First-principles data

When Fe$_3$Mn$_2$B$_2$ [No. 141] is calculated with DFT-r2SCAN, the largest atomic magnetic moment is 2.72 μ_B, the μ_0M_s is 2.01 T, the unsigned degree of spin polarisation at E$_F$ is 19 % and the energy of the lowest non-ferromagnetic order relative to the ferromagnetic state is 11 meV per magnetic atom.
When I-42d AgGaS$_2$(103) covered by Cm AlGa$_3$N$_4$(010) [wurtzite (11-20)] is calculated with r2SCAN+rVV10, the interfacial work of separation is 1.16 J m-2, the d$_{min}$ (film–substrate) is 1.93 Å and the interface dipole potential is -0.983 eV.